{"formula": "Rb8ZrMo6O24", "sg": "C2/m", "xc": "r2SCAN", "electric field gradient (EFG) Vzz at zirconium nuclei [×10²¹ V/m²]": -5.40, "zirconium electric field gradient (EFG) asymmetry parameter": 0.76, "Zr quadrupolar coupling constant CQ (absolute value) [MHz]": 23.0, "highest-frequency Zr NQR line [MHz]": 6.33}
{"formula": "Ca2IrInC", "sg": "P4/mmm", "xc": "r2SCAN", "bare conduction-electron plasma energy Ep [eV]": 4.22, "lowest principal unscreened plasma frequency [eV]": 3.87, "lowest plasmon excitation energy [eV]": 9.33, "quasi-static Q_LSPR (−ε1/ε2) at 633 nm": 0.08, "solar energy absorption of an opaque layer [%]": 43, "light transmittance τv of a 10 nm layer [%]": 29}
{"formula": "Tl(H2)(SH)", "sg": "Pmc21", "xc": "r²SCAN shifted to the HSE06 gap + SOC", "theoretical onset energy in excess of the band gap Eg [eV]": 0.46, "photon energy hν at the 10 per micron onset of direct absorption [eV]": 3.24, "direct optical absorption coefficient α at λ = 589 nm [per μm]": 0.00, "ideal solar cell efficiency η (thickness L = 0.5 μm, direct absorption) [%]": 7.0}
{"formula": "LaMn4Sb12", "sg": "Im-3", "xc": "r2SCAN", "lanthanum 5d density of states at the Fermi energy per eV per lanthanum atom": 0.57, "lanthanum 4f density of states at the Fermi energy per eV per lanthanum atom": 0.14, "manganese 3d density of states at the Fermi energy per eV per manganese atom": 0.51, "antimony 5s density of states at the Fermi energy per eV per antimony atom": 0.036, "antimony 5p density of states at the Fermi energy per eV per antimony atom": 0.28}
{"formula": "Mg4NiAg2", "sg": "R-3m", "xc": "r2SCAN", "nickel 3d density of states at the Fermi energy per eV per nickel atom": 0.42, "silver 4d density of states at the Fermi energy per eV per silver atom": 0.022}
{"formula": "MgInGaF6", "sg": "P312", "xc": "r2SCAN", "rigidity modulus [GPa]": 15.0, "E-modulus [GPa]": 40.2, "Poisson coefficient": 0.34, "theoretical density [g cm⁻³]": 3.80, "bulk modulus (K) [GPa]": 38.8, "universal elastic anisotropy index": 1.2}
{"formula": "Mn4RhPd3", "sg": "Pmmm", "xc": "r2SCAN", "largest local spin moment inside an integration sphere [μ_B]": 4.12}
{"formula": "Hf2ZrCo2Si3", "sg": "Cmcm", "xc": "r2SCAN", "density of electronic states at εF [per eV per atom]": 0.52}
{"formula": "Fe2PdPt6", "sg": "C2/m", "xc": "r2SCAN", "cell volume per atom [A^3/atom]": 14.7}
{"formula": "Y5Sc4", "sg": "P63/mcm", "xc": "r2SCAN", "maximum ρλ over the transport axes [×10⁻¹⁶ Ω m²]": 67.0}
{"formula": "Y2AuZn3", "sg": "Fmmm", "xc": "r2SCAN", "theoretical density [g cm⁻³]": 7.81}
{"formula": "V2WBr12", "sg": "C2/m", "xc": "r²SCAN+U+rVV10", "rigidity modulus [GPa]": 10.8, "E-modulus [GPa]": 26.8, "Poisson coefficient": 0.24, "theoretical density [g cm⁻³]": 4.84, "bulk modulus (K) [GPa]": 16.8, "universal elastic anisotropy index": 0.53}
{"formula": "Y2Zn3Sn3", "sg": "Pmmm", "xc": "r2SCAN", "n(Sn 5p) per atom summed over filled states": 3.0, "normalized first moment of the occupied Sn 5p projected density of states about EF [eV]": -3.13}
{"formula": "Ca2CuAu2", "sg": "Immm", "xc": "r2SCAN", "remark": "metallic, and in good metals electrons carry most of the heat", "bulk modulus divided by modulus of rigidity": 3.35, "compressional wave velocity [km/s]": 3.39, "transverse speed of sound [km/s]": 1.57, "average sound velocity [km/s]": 1.77, "Debye temperature TD [K]": 187, "lower limit of lattice thermal conductivity [W/m-K]": 0.46}
{"formula": "Mg14NiZn", "sg": "Amm2", "xc": "r2SCAN", "plasma energy ħω_p [eV]": 5.26, "Fermi velocity vF (rms) [×10⁵ m/s]": 8.11, "electrical resistivity times electron MFP [×10⁻¹⁶ Ω m²]": 15.2, "lowest plasma frequency ωp [eV]": 5.12, "maximum Drude plasma frequency [eV]": 5.42, "product of resistivity and electron mean free path along the most favourable axis [×10⁻¹⁶ Ω m²]": 14.2}
{"formula": "K3Pu3GeS8", "sg": "R-3m", "xc": "r²SCAN+rVV10", "saturation magnetisation μ_0M_s [T]": 0.37}